Simulation summary

[r²SCAN] ZnBi2MnO6 (R3), neutral Bi vacancy (VBi) (site 2 of 2), periodic cell with 30 atoms: calculated energy gap between occupied and unoccupied states = 0.160 eV
[GGA-PBEsol] Sr4SnP (P4/mmm), neutral P vacancy (VP), periodic cell with 24 atoms: average DOS within approximately ±0.4 eV of the Fermi level = 0.515 states/eV per atom